ordered Ba0.5Sr0.5Br2 (No. 166) by HSE06 => computed smallest direct gap 5.70 eV, bandgap calculated with spin–orbit coupling (SOC) 5.53 eV
Na2ZrTeSe2 (No. 12) by r2SCAN+rVV10 => average net Bader charge per Na atom 0.85 e, average net Bader charge per Zr atom 2.02 e, average net Bader charge per Te atom -1.23 e, average net Bader charge per Se atom -1.25 e